- HfO2: the (−111) surface of monoclinic HfO2 with 1 C, 1 O and 2 H added, structure 10c2cc: PBEsol energy relative to the starting structure -3.61 eV
- Si: silicon with 1 C, 2 O and 1 H added, and 1 Si removed, structure 9dff39: PBEsol energy relative to the starting structure -1.19 eV